Simulation summary

Crystal  System  Method  Remark  Lower bound on log10(r<sub>uptake</sub> on W(110) / r<sub>uptake</sub> on Si<sub>3</sub>N<sub>4</sub>) at 250 °C  log10(uptake rate on W(110) / uptake rate on Si<sub>3</sub>N<sub>4</sub>) at 250 °C, upper limit
clean W(110) vs. a-Si<sub>3</sub>N<sub>4</sub> bearing 4.3 NH<sub>2</sub>/nm² and 4.3 NH/nm²  initial uptake of HfCl4 after the inhibitor butanoic acid (100 Pa; a layer with a one-molecule gap in each cell wherever it stays), precursor partial pressure 10 Pa  transition-state theory on r2SCAN+rVV10 (no better than guessing on published processes)  this method missed its lab check on sticking probabilities; first steps on ideal surfaces, not a film's selectivity; one patch of a glass that a learned potential made; the limits are for a further step that takes 1 s or no time; the slab has a lower form; this approach missed its lab check on selectivity; uptake on W(110) is rough  0.0  5.7